r2SCAN+D3(BJ)-ATM predicts that Ta substituting for Ga (site 2 of 2) in monoclinic Ga2S3 in Cc (1 in 12) (remark: doubtful: it includes the strain energy of another functional's geometry) has an energy of substitution of 1.45 eV. vdW-DF3-opt1 predicts that the Pb_Ga defect in GaSr₄Si₃ in Pmm2, No. 25 (1/4 substitution) (remark: doubtful: it includes the strain energy of another functional's geometry) has an energy of substitution of 0.10 eV. optB88-vdW gives the Br_Se defect (site 2 of 4) in GaInSe₂ in P6̄m2, No. 187 (1/24 substitution) (remark: doubtful: it includes the strain energy of another functional's geometry) an energy of substitution of 0.36 eV. LDA gives the La_Sc defect in ScSb₃S₆ in P2₁/m, No. 11 (1/4 substitution) (remark: doubtful: it includes the strain energy of another functional's geometry) an energy of substitution of -0.75 eV. HSE06 predicts that the Zr_Nb defect in MoNb₂Ta₅C₈ in C2/m, No. 12 (1/4 substitution) (remark: doubtful: it includes the strain energy of another functional's geometry) has an energy of substitution of -0.80 eV. HSE06 predicts that the Ge_Sb defect (9-fold site) in Pd₆BaSb₄ in P6̄m2, No. 187 (1/12 substitution) has an energy of substitution of 0.25 eV. BEEF-vdW predicts that the O_P defect (site 5 of 5) in Al₃Ga₅P₅As₃ in Pm, No. 6 (1/10 substitution) (remark: doubtful: it includes the strain energy of another functional's geometry) has an energy of substitution of -1.26 eV. r2SCAN gives the Fe_Co defect (14-fold site) in Al₆Co₅ in C2/m, No. 12 (1/15 substitution) an energy of substitution of 0.71 eV. PBEsol predicts that the Ir_Rh defect (site 2 of 2) in Rh₂SrP₂ in P3₂21, No. 154 (1/12 substitution) has an energy of substitution of 0.19 eV. HSE06 gives the Pb_Au defect in SnAuScS₂Se in Cmcm, No. 63 (1/6 substitution) (remark: doubtful: it includes the strain energy of another functional's geometry) an energy of substitution of 0.89 eV. r2SCAN predicts that the Sn_Si defect (site 3 of 5) in Ge₂Si₅C₅ in P3m1, No. 156 (1/20 substitution) has an energy of substitution of 0.86 eV. HSE06+D3(BJ) gives the P_Te defect (site 1 of 3) in Al₄Ga₄Te₃Se₅ in P3m1, No. 156 (1/9 substitution) (remark: doubtful: it includes the strain energy of another functional's geometry) an energy of substitution of 1.15 eV. LDA predicts that the Mo_Pd defect in L12 SnPd₃ (1/24 substitution) (remark: doubtful: it includes the strain energy of another functional's geometry) has an energy of substitution of 2.23 eV. vdW-DF3-opt2 predicts that the Zr_Al defect in CsCl-type AlRu (1/16 substitution) has an energy of substitution of -0.16 eV. r2SCAN+rVV10 predicts that the Pb_Si defect in CuBaSi₂P₃ in P2₁/m, No. 11 (1/8 substitution) has an energy of substitution of 1.68 eV. HSE06 predicts that the Sb_Ti defect in TiAg₃F₇ in R3m, No. 160 (1/4 substitution) (remark: doubtful: it includes the strain energy of another functional's geometry) has an energy of substitution of 6.99 eV. WC predicts that Sc substituting for V in B2 VRu in Pm-3m (1 in 16) (remark: doubtful: it includes the strain energy of another functional's geometry) has an energy of substitution of -0.92 eV. LDA gives the O_N defect (site 7 of 8) in Ga₇InN₈ in Pm, No. 6 (1/16 substitution) (remark: doubtful: it includes the strain energy of another functional's geometry) an energy of substitution of -1.08 eV. HSE06 gives the Ge_Al defect in AlB₂P₃ in Pmm2, No. 25 (1/8 substitution) (remark: doubtful: it includes the strain energy of another functional's geometry) an energy of substitution of 1.78 eV. MS2 predicts that the La_Ba defect in BiBaK₂H in P2/m, No. 10 (1/6 substitution) (remark: doubtful: it includes the strain energy of another functional's geometry) has an energy of substitution of 0.93 eV. r2SCAN gives Li substituting for Pd in ZrPdSi in Pnma (1 in 8) an energy of substitution of 1.47 eV. PBEsol gives the Li_Hg defect in Ga₂HgSe₃Te in P1, No. 1 (1/5 substitution) an energy of substitution of -0.73 eV. MS1 gives the In_Al defect (site 3 of 3) in SnAl₄Ag₃Ba₂ in C222, No. 21 (1/12 substitution) (remark: doubtful: it includes the strain energy of another functional's geometry) an energy of substitution of -0.27 eV. HSE06 gives Co substituting for Cu (5-fold site) in CaCu2As2 in Cmme (1 in 12) an energy of substitution of 0.45 eV.